DFT results

1. clean (110) surface of tungsten, reaction [CHO2]* + Hf(NMe2)4 → NMe2* + [CHO2]Hf(NMe2)3* (Hf(NMe2)4 = tetrakis(dimethylamido)hafnium) at a full inhibitor layer of HCOOH (bound by HCOOH → CHO2* + ½ H2; 7.4 per nm²), cell footprint 1.48 nm², gas pressure set to 10 Pa: transition-state theory on rev-vdW-DF2//r2SCAN+rVV10 (remark: not checked against measurements; from a constrained structure, not a true saddle; with estimated vibrations) log10 of the rate constant of the reaction from the adsorbed state in s⁻¹ (250 °C) -37.7
2. amorphous SiO2 surface bearing 4.1 OH groups per nm², reaction O-[C5H15N2Si]* + Hf(NMe2)4 → O-Hf(NMe2)3* + [C5H15N2Si]NMe2 (Hf(NMe2)4 = tetrakis(dimethylamido)hafnium) at a full inhibitor layer of tris(dimethylamino)(methyl)silane (bound by SiMe(NMe2)3 + H* → SiC5H15N2* + C2H7N; 1.4 per nm²), less one molecule per cell,, cell footprint 1.45 nm², gas pressure set to 10 Pa: transition-state theory on HSE06-D3(BJ)//r2SCAN+rVV10 (remark: not checked against measurements; one patch of a glass that a learned potential made; the slab has a lower form; with estimated vibrations) log10 of the rate constant of the reaction from the adsorbed state in s⁻¹ (250 °C) -9.1
3. amorphous HfO2 with 6.7 OH per nm², reaction O-[C3H9Si]* + Hf(NMe2)4 → O-Hf(NMe2)3* + [C3H9Si]NMe2 (Hf(NMe2)4 = tetrakis(dimethylamido)hafnium) at a full inhibitor layer of chlorotrimethylsilane (bound by SiMe3Cl + H* → SiC3H9* + HCl; 2.5 per nm²), less one molecule per cell,, 1.19 nm² cell, gas at 10 Pa: transition-state theory on rev-vdW-DF2//r2SCAN+rVV10 (remark: not checked against measurements; from a constrained structure, not a true saddle; one patch of a glass that a learned potential made; other bonds change too; with estimated vibrations) log10 of the rate constant of the reaction from the adsorbed state in s⁻¹ (250 °C) -2.4
4. amorphous Al2O3 with 7.2 OH per nm², reaction SiMe3(NEt2) → SiMe3* + NEt2* (SiMe3(NEt2) = (diethylamino)trimethylsilane), 1.11 nm² cell, gas at 10 Pa: transition-state theory on rev-vdW-DF2//r2SCAN+rVV10 (remark: this method missed its lab check on sticking probabilities; one patch of a glass that a learned potential made; the slab has a lower form; with estimated vibrations) log10 of the rate constant of the reaction from the adsorbed state in s⁻¹ (250 °C) -5.0
5. clean (0001) surface of ruthenium, reaction Ti(NMe2)4 → Ti(NMe2)3* + NMe2* (Ti(NMe2)4 = tetrakis(dimethylamido)titanium) at a full inhibitor layer of acetylacetone (enol) (bound by Hacac → C5H7O2* + ½ H2; 2.5 per nm²), cell footprint 1.57 nm², gas pressure set to 10 Pa: transition-state theory on optB88-vdW//r2SCAN+rVV10 (remark: not checked against measurements; from a constrained structure, not a true saddle; the inhibitors move aside, over an unknown barrier; with estimated vibrations) log10 of the rate constant of the reaction from the adsorbed state in s⁻¹ (250 °C) -13.6
6. NH2/NH-terminated amorphous Si3N4 (4.3 NH2/nm², 4.3 NH/nm²), reaction Mo(CO)6 → Mo(CO)5* + CO at a full inhibitor layer of benzotriazole (bound by benzotriazole + NH2* → C6H4N3* + NH3; 3.4 per nm²), cell footprint 1.16 nm², gas pressure set to 10 Pa: transition-state theory on rev-vdW-DF2//r2SCAN+rVV10 (remark: not checked against measurements; a higher saddle may lie on the way; from a constrained structure, not a true saddle; its edge-sharing tetrahedra may be unusually reactive; one patch of a glass that a learned potential made; the constraint may raise the top; the slab has a lower form; with estimated vibrations) log10 of the rate constant of the reaction from the adsorbed state in s⁻¹ (250 °C) -21.4
7. clean TiN(100), reaction AlHMe2 → AlMe2* + H* (AlHMe2 = hydridodimethylaluminium), cell footprint 1.16 nm², gas pressure set to 10 Pa: transition-state theory on rev-vdW-DF2//r2SCAN+rVV10 (remark: this method missed its lab check on sticking probabilities; with estimated vibrations) log10 of the rate constant of the reaction from the adsorbed state in s⁻¹ (250 °C) -3.8